Simulation summary

rhombohedral In2GaAl2P5 (R3m)
functional: DFT-PBE
calculated smallest direct gap: 1.128 eV

tetragonal FeAuGa2 (P4/mmm)
functional: SevenNet-l3i5 (machine-learned potential)
volume: 14.4 Å³/atom

monoclinic TaNbC (P2/m), ε_biax = +1% in the (001) plane
functional: PET-OMat-S (machine-learned potential)
volume: 14.3 Å³/atom

tetragonal Ge4Si (I-4m2)
functional: revTPSS
volume: 22.5 Å³/atom

rhombohedral InGaAs2 (R-3m)
functional: PET-MAD-S 1.6 (machine-learned potential)
volume: 20.9 Å³/atom

diamond-cubic Ge (Fd-3m)
functional: GFN1-xTB (tight binding)
remark: without LO-TO splitting
highest zone-center phonon frequency: 227 cm-1
observed: highest zone-centre phonon 300.7 cm⁻¹ (diamond, single crystal, 298 K, Raman scattering)

In3GaS4, two-dimensional crystal, ε_biax = -1% in plane
functional: DFT-PBEsol
remark: doubtful
ionization energy: 6.48 eV

orthorhombic Mg2ZnO3 (Immm), ε_biax = -1% in the (010) plane
functional: PET-MAD-S 1.6 (machine-learned potential)
volume: 9.3 Å³/atom

LaFe4P12 (Im-3), +0.5% biaxial strain in the (001) plane
functional: vdW-DF2
remark: doubtful
density of states within about 0.4 eV of the Fermi level: 0.297 states/eV per atom

monoclinic Fe7Co (P2/m), uniaxial strain ∥ [010]: -2%
functional: MEAM (force field)
energy relative to the unstrained cell: 3.440 meV/atom
uniaxial stress, positive in tension: -4.643 GPa

trigonal TiSiC2 (P3m1), ε_biax = +0.75% in the (0001) plane
functional: MACE-MPA-0+D3(BJ) (machine-learned potential)
energy relative to the unstrained cell: 1.109 meV/atom
mean in-plane stress, positive in tension: 2.114 GPa

trigonal Pb3C2Ge (P3m1), uniaxial strain ∥ [0001]: +1.5%
functional: PW91
calculated band gap: 0.00 eV